- platinum dialuminide [No. 225], fluorite structure, [111] tension at a constant hydrostatic pressure of 8 GPa, other stress components relaxed, stress and strain relative to the hydrostatic state: DFT-r2SCAN (remark: past the first instability in r2SCAN) distance between the Pt-Al neighbours that the load stretches most (at 22.5% tensile strain) 2.880 Å, distance between the Pt-Al neighbours that the load stretches most (at 25% tensile strain) 2.944 Å, distance between the Pt-Al neighbours that the load stretches most (at 27.5% tensile strain) 3.012 Å, distance between the Pt-Al neighbours that the load stretches most (at 30% tensile strain) 3.080 Å, distance between the Pt-Al neighbours that the load stretches most (at 32.5% tensile strain) 3.148 Å, distance between the Pt-Al neighbours that the load stretches most (at 35% tensile strain) 3.219 Å